Computed values

bare Ru(0001) versus amorphous Al2O3 with 7.2 OH per nm², initial uptake of trimethylaluminium after the inhibitor bis(dimethylamino)dimethylsilane (100 Pa; a full layer wherever it stays), precursor at 10 Pa
functional: transition-state theory on optB88-vdW//r2SCAN+rVV10 (no better than guessing on published processes)
remark: r2SCAN+rVV10 missed its lab check on sticking probabilities; first steps on ideal surfaces, not a film's selectivity; one patch of a glass that a learned potential made; the slab has a lower form; this approach missed its lab check on selectivity; uptake on Ru(0001) may be too high
log10 of the uptake rate ratio of Ru(0001) to Al2O3 at 150 °C: -0.7